Crystal & Space group & Case & expt. & Functional & Remark & Result \\
\hline
ordered Cd₀.₅Zn₀.₅S & I4̄2d & - & - & BLYP & - & theoretical direct gap E_g,dir 1.300 eV \\
CuNi₃ & Fmmm & - & - & PBEsol+SOC & - & D(E) averaged from about 0.4 eV below to about 0.4 eV above E_F 1.348 states/eV per atom; largest local spin magnetic moment μ_spin 0.504 μ_B; maximum on-site orbital magnetic moment (absolute value) 0.043 μ_B \\
PbS2 & Pnnm & - & - & DFT (r2SCAN) & - & lowest zone-center optical phonon frequency (negative if imaginary) -56.61 cm-1 \\
vanadium disilicide & Cmcm & constrained to the TiSi₂ lattice & unstrained VSi2 (P6222): band gap 0 eV (a metal, no gap) & DFT (r2SCAN) & - & theoretical band gap 0.00 eV \\
BeZn3S4 & P-43m & - & - & evGW0@PBEsol & - & theoretical band gap 4.15 eV \\
Sr4AsBiO & I4mm & on the lattice of Sr4SbBiO & - & PBEsol+D3 & - & theoretical direct gap E_g,dir 1.151 eV \\
YHfSbO₆ & P312 & - & - & DFT (r2SCAN) & doubtful & direction-averaged hole mass m_h (harmonic mean) 2.906 m_e \\
MgZnGeS₄ & I4̄ & - & - & hybrid DFT (HSE06) & - & theoretical direct gap E_g,dir 3.602 eV; direction-averaged hole mass m_h (harmonic mean) 0.646 m_e \\
Y2NiSi & Amm2 & - & - & hybrid DFT (HSE06) & - & theoretical band gap 0.00 eV \\
ordered LaTe₀.₅S₀.₅ & R3̄m & - & - & DFT (r2SCAN) & doubtful & c-axis unscreened plasma energy 1.150 eV; (ρλ)_c 136.5 10⁻¹⁶ Ω m² \\
Bi₂OS₂ & Ibam & - & - & mBEEF & - & formation energy per atom -0.57 eV atom⁻¹ \\
AuSbSn & F4̄3m & - & - & DFT-LDA & - & bulk modulus B_0 86 GPa \\